| formula | functional | minimum bond length from adsorbed-species titanium to surface nitrogen [Å] | nearest-neighbor distance from adsorbate Ti to surface Ti [Å] | minimum bond length from adsorbed-species chlorine to surface titanium [Å] | minimum bond length from adsorbed-species nitrogen to surface titanium [Å] | max. Ti-C bond length (adsorbate) [Å] | maximum C-C bond length within the adsorbate [Å] |
|---|---|---|---|---|---|---|---|
| TiCpNCl adsorbed on N/Ti-terminated TiN(100) | rev-vdW-DF2 | 2.06 | 2.78 | 2.54 | 1.84 | 2.48 | 1.44 |